- (010) orthorhombic Ca2PtP surface (space group Amm2, no. 38), 6.4 Å film: r2SCAN+SOC density of electronic states g(E) within roughly 0.2 eV on either side of the Fermi level 0.574 states/eV per atom
- orthorhombic GaAl3P2As2 (space group Amm2, no. 38): AM05 cell volume per atom 22 Å³/atom
- Pb2SSe (space group I41/amd), (110) surface, 6.4 Å film: PBEsol E_vac − E_F 4.4 eV
- (100) tetragonal CsCuBr3 surface (space group I4/mmm, no. 139), 11.0 Å film: r2SCAN (remark: doubtful) E_vac − E_F 6.0 eV
- tetragonal ScRhAu2 (space group I-4m2, no. 119), Pd-on-Au substitution (Pd(Au)) (site 2 of 2), 1 in 16: PBEsol density of electronic states g(E) within roughly 0.4 eV on either side of the Fermi level 0.530 states/eV per atom
- tetragonal BaBi4O6Cl2 (space group I4/mmm, no. 139), neutral O monovacancy (V(O)) (next to 4 Bi), 26-atom cell, from the pure elements: HSE06+D3(BJ) (remark: doubtful: it includes the strain energy of another functional's geometry) formation energy E_f 3.8 eV
- trigonal InSb2Se3 (space group P-3m1, no. 164), As-on-Sb substitution (As(Sb)) (3-fold site), 1 in 12: optPBE-vdW substitution energy -0.1 eV
- monoclinic KMgAgSe2 (space group P2/c, no. 13): MGGAC (remark: doubtful) conduction-band effective mass 0.37 m₀
- (10-10) hexagonal CaY2Cu6 surface (space group P6/mmm, no. 191), 12.5 Å film: PBEsol E_vac − E_F 3.8 eV
- Pd4Ag5 (space group I4/mmm), (001) surface, 7.9 Å film: r2SCAN mean NN distance 2.786 Å, film thickness t from the outermost nuclear positions 6.052 Å, minimum nearest-neighbour distance 2.767 Å
- (11-20) rhombohedral InAlO3 surface (space group R3c, no. 161), 7.7 Å film: HISS calculated minimum direct band gap 4.309 eV
- NpCuPO (space group P4/nmm), (100) surface, 5.6 Å film: PBEsol magnetic moment per atom 0.8 μB/atom
- tetragonal Li2Cu2TiS4 (space group I-42m, no. 121): HSE06 calculated largest gap near E_F 2.734 eV, calculated HOMO-LUMO gap 2.734 eV
- trigonal TaWCo4 (space group P-3m1, no. 164): SevenNet-l3i5 (machine-learned potential) bulk elastic modulus 256 GPa
- orthorhombic TaNb2WS8 (space group Pmm2, no. 25): PBEsol+DMFT largest local d moment surviving at long times in the paramagnet 0.233 μ_B, largest instantaneous d-electron local moment 1.694 μ_B, quasiparticle mass enhancement factor m*/m_b 1.082
- GaAlNAs (space group Pmn21), (100) surface, 8.7 Å film: mBEEF calculated minimum direct band gap 1.808 eV
- TaNbWMo (space group P4mm), (110) surface, 11.3 Å film: HSE06 E_vac − E_F 4.7 eV
- monoclinic TiSiNbGe3 (space group C2, no. 5), neutral Ge monovacancy (V(Ge)) (next to 3 Ge, 3 Nb, 2 Si and 2 Ti), 36-atom cell: HSE12s density of electronic states g(E) within roughly 0.4 eV on either side of the Fermi level 0.295 states/eV per atom
- tetragonal CaMnFeSi2 (space group I-4m2, no. 119): HSEsol density of electronic states g(E) within roughly 0.4 eV on either side of the Fermi level 0.362 states/eV per atom, spin polarization near E_F -11.41 %, largest atomic spin magnetic moment 3.887 μ_B
- orthorhombic CdHg2Te3 (space group Cmc2_1, no. 36): HSE06 conduction-band effective mass 0.04 m₀
- orthorhombic Mg4MoW3N8 (space group Imm2, no. 44): r2SCAN cell volume per atom 10 Å³/atom
- monoclinic RbAlS2 (space group C2, no. 5), neutral S monovacancy (V(S)) (4-fold site), 32-atom cell, from the pure elements: HSE06 (remark: doubtful: it includes the strain energy of another functional's geometry) formation energy E_f 3.7 eV
- tetragonal Au2AgZn (space group P4/mmm, no. 123): PET-OMat-S (machine-learned potential) lowest ω_opt(Γ) (< 0 if imaginary) 56.31 cm⁻¹
- (110) tetragonal WPtAu surface (space group P4/nmm, no. 129), 9.8 Å film: r2SCAN density of electronic states g(E) within roughly 0.2 eV on either side of the Fermi level 0.573 states/eV per atom
- (010) monoclinic InGa2Al2Sb5 surface (space group Cm, no. 8), 6.6 Å film: HSE06 calculated minimum direct band gap 0.929 eV
- (110) orthorhombic Hf2MoPtSi2 surface (space group Pmc2_1, no. 26), 10.1 Å film: r2SCAN density of electronic states g(E) within roughly 0.2 eV on either side of the Fermi level 0.610 states/eV per atom
- inverse perovskite Sr3SnO: LDA (remark: doubtful: it includes the strain energy of another functional's geometry) ΔH_f -1.7 eV per atom
- (110) orthorhombic Pd2B surface (space group Pnnm, no. 58), 10.4 Å film: r2SCAN density of electronic states g(E) within roughly 0.2 eV on either side of the Fermi level 0.272 states/eV per atom
- trigonal Rh2Ga2Ge (space group P-3m1, no. 164), neutral H interstitial (H(i)), 30-atom cell: PBEsol+DMFT largest local d moment surviving at long times in the paramagnet 0.049 μ_B, largest instantaneous d-electron local moment 1.168 μ_B
- tetragonal Zr2CuS4 (space group I4_1/amd, no. 141), neutral S monovacancy (V(S)), 28-atom cell: r2SCAN maximum displacement of a host atom from its unrelaxed position 0.589 Å
- triclinic Ca3Cu8Ga3 (space group P-1, no. 2), Hf-on-Ca substitution (Hf(Ca)) (15-fold site), 1 in 6: rMS-RPBEl (remark: doubtful: it includes the strain energy of another functional's geometry) substitution energy -0.3 eV
- monoclinic Sn4GeSi9 (space group Cm, no. 8), neutral Si monovacancy (V(Si)) (site 8 of 9), 42-atom cell: WC (remark: doubtful: a label or description may not fit the structure that was computed) density of electronic states g(E) within roughly 0.4 eV on either side of the Fermi level 0.176 states/eV per atom